Calculated properties

- Sc4As3S (Cmmm), neutral missing S atom (VS), 32-atom host supercell: PBEsol density of electronic states g(E) within roughly 0.4 eV on either side of the Fermi level 0.297 states/eV per atom
- Ti4AuGaC2 (P-6m2): r2SCAN (remark: doubtful: the average over energy may be far from the value at the Fermi level itself, and can even change the other way) density of electronic states g(E) within roughly 0.4 eV on either side of the Fermi level 0.537 states/eV per atom
- Zr6Sc2SO (Fm-3m): WC (remark: doubtful: it includes the strain energy of another functional's geometry) ΔE_f -0.94 eV per atom
- ThFe2Ge2 (I4/mmm), (101) surface, 3.8 Å film: rVV10 density of electronic states g(E) within roughly 0.2 eV on either side of the Fermi level 0.938 states/eV per atom, spin polarization near the Fermi level -57.94 %, largest on-site spin moment 2.026 μB
- SbSe2 (C2/m), sheet, 1 ML: rev-vdW-DF2 IP 5.26 eV
- diphosphorus trisulfide (Pmn2_1), sheet, 4-layer-thick film: HSE06+D3 IP 6.69 eV
- Rh5W (Amm2): r²SCAN+SOC density of electronic states g(E) within roughly 0.2 eV on either side of the Fermi level 0.973 states/eV per atom
- Ni2NpGe2(100) slab (I4/mmm), 4.0 Å slab: PBEsol+SOC (remark: not the ground state) density of electronic states g(E) within roughly 0.2 eV on either side of the Fermi level 1.585 states/eV per atom, largest on-site spin moment 3.402 μB, largest absolute orbital contribution to an atom's magnetic moment 3.865 μB
- ReW2S3Se3 (Cm): rVV10 density of electronic states g(E) within roughly 0.2 eV on either side of the Fermi level 0.552 states/eV per atom
- NiGeO3 (R-3): r2SCAN volume per atom 9.6 Å^3/atom
- strontium orthosilicate (Fddd): LDA (remark: doubtful: it includes the strain energy of another functional's geometry) ΔE_f -3.35 eV per atom [measured: Sr2SiO4 (phase not stated): formation enthalpy = -2302.9 kJ/mol (298 K)]
- Cu2La4O(100) slab (I4/mmm), 4.9 Å slab: HSE06 work function φ 2.48 eV
- Gd2GeO5 (P2_1/c), Na-for-Ge substitution (NaGe), 1 of 4 replaced: PBEsol total spin magnetic moment of the cell 55 μB, largest on-site spin moment 6.864 μB
- ordered In0.5Ga0.5Sb(110) slab (Pmc2_1), 11.6 Å slab: r2SCAN IP 4.70 eV
- LaCrCl3F3 (Fmm2): HSE06 (remark: doubtful: the cell and its end members may not have kept one structure) excess enthalpy over a mechanical mixture of Fm-3m LaCrF6 and Fm-3m LaCrCl6 4.079 meV atom⁻¹
- La2IrGe3 (P6/mmm), Ba substituting for La (next to 12 Ge), 1 in 8: PBEsol energy of substitution 1.14 eV
- Zr3SiO(100) slab (Cmcm), 3.5 Å slab: r2SCAN work function φ 3.33 eV
- Ta2WSn (Ama2): vdW-DF-cx (remark: doubtful: it includes the strain energy of another functional's geometry) ΔE_f 0.04 eV per atom
- Pt5S3Se6Te (P3m1), neutral Li interstitial, 45-atom cell, from the pure elements: SOGGA11 (remark: doubtful: it includes the strain energy of another functional's geometry) formation energy E_f -2.31 eV
- AuCu3 (P63/mmc), Co substituting for Cu, 1 in 18: HSE06 energy of substitution 0.06 eV
- TiRu3Al2 (Cmmm), (010) surface, 6.3 Å film: r²SCAN+rVV10 work function φ 4.79 eV
- ordered ZrTa0.5Nb1.5N3 (Pm), O-for-N substitution (ON) (next to 3 Nb and 3 Zr), 1 of 12 replaced: r2SCAN density of electronic states g(E) within roughly 0.4 eV on either side of the Fermi level 0.312 states/eV per atom
- NiScMg(110) slab (P4/mmm), 9.0 Å slab: HSE06 (remark: doubtful: it includes the strain energy of another functional's geometry) E_surf 1.17 J/m^2
- BeSiP2 (I-42d): GAM volume per atom 16.6 Å^3/atom
- SnCuPt4(010) slab (C2/m), 9.4 Å slab: LDA (remark: doubtful: it includes the strain energy of another functional's geometry) E_surf 2.46 J/m^2
- NiPdSb(110) slab (F-43m), 8.3 Å slab: WC (remark: doubtful: it includes the strain energy of another functional's geometry) E_surf 1.34 J/m^2
- ordered Ta1.75Nb0.25Au (I4mm): PET-MAD-S 1.6 (machine-learned potential) volume per atom 17.7 Å^3/atom
- Pd3Zr(100) slab (I4/mmm), 5.9 Å slab: r2SCAN calculated energy gap 0.00 eV
- VYGe(100) slab (P4/nmm), 7.7 Å slab: r2SCAN (remark: doubtful) density of electronic states g(E) within roughly 0.2 eV on either side of the Fermi level 0.592 states/eV per atom, spin polarization near the Fermi level -19.14 %, largest on-site spin moment 1.566 μB
- LuH2O2Cl (P2_1/m), neutral missing Cl atom (VCl), relative to the pure elements, supercell of 24 atoms: r2SCAN formation energy E_f 4.71 eV
- HfSc6MgN8 (C2/m), neutral Li interstitial (Li(i)), relative to the pure elements, supercell of 48 atoms: r2SCAN formation energy E_f 2.27 eV
- Al7N4P3 (Cm), O-for-P substitution (OP) (site 3 of 3), 1 of 6 replaced: MACE-MPA-0 (machine-learned potential) energy of substitution -3.99 eV